DFT results

Formula  Space group  System  Theory  Result
Ba2Al3Sn  Pmm2  on the lattice of Ba2Ga3Sn  GGA-PBEsol  total EPC strength λ 0.790; electronic mean free path at T = 300 K 2.025 nm
CrCuTe4  P2/m  -  GGA-PBEsol  longitudinal wave speed c_L in a polycrystal 3.041 km s⁻¹; polycrystalline transverse sound velocity 1.691 km s⁻¹; θ_D from the mean sound velocity 192.8 K
Zr2SiAsTe2  P-4m2  on the lattice of Zr2GeAsTe2  HSE06+D3(BJ)  calculated electronic band gap 0.00 eV
Ni2AgZn  Fm-3m  at 16 GPa  HISS  calculated electronic band gap 0.00 eV
La3In2Ga  P-3m1  -  HSE  second-order elastic constant C33 113.9 GPa; second-order elastic constant C44 25.23 GPa; Poisson's ratio (Voigt–Reuss–Hill average) 0.274; longitudinal wave speed c_L in a polycrystal 3.666 km s⁻¹; polycrystalline transverse sound velocity 2.044 km s⁻¹; θ_D from the mean sound velocity 219.1 K
TiCuZnIn  Pmmm  -  r²SCAN  density of states N(E) averaged over approximately E_F ± 0.2 eV 0.758 states/eV per atom; ⟨v_F⟩ 3.521 10⁵ m/s
GaAl2P2Sb  I-4m2  -  GGA-PBEsol  volume per atom 22.9 A^3/atom
Al2GeS  I-42d  -0.5% biaxial strain in the (110) plane  DFT-LDA  volume per atom 21.0 A^3/atom
Ruddlesden-Popper Ba2SnO4  I4/mmm  -1.6% biaxial strain in the (001) plane  r²SCAN  strain energy 5.647 meV per atom; average in-plane stress (tensile positive) -3.560 GPa
IrTeBr  P3m1  -  DFT-LDA  calculated electronic band gap 0.95 eV
ZrNbMoIr  F-43m  -  r²SCAN  total EPC strength λ 0.174; electronic mean free path at T = 300 K 20.32 nm
Hg2GeTe4  I-4  +1.12% shear strain between [001] and [100]  vdW-DF3-opt1  strain energy 0.227 meV per atom; shear stress τ 0.207 GPa